Calculated properties

crystal  space group  theory  result
tetragonal TiTa<sub>4</sub>Fe<sub>5</sub>  P4/mmm, No. 123  r²SCAN  average interband contribution to Im(ε) in the 800–2500 nm range 25
SrCa3Au  Pm-3m  r²SCAN  absorption cross section per unit volume of a small sphere in water from 400 to 700 nm 55 μm²/μm³; absorption cross section per unit volume of a small sphere in water from 700 to 1350 nm 6.9 μm²/μm³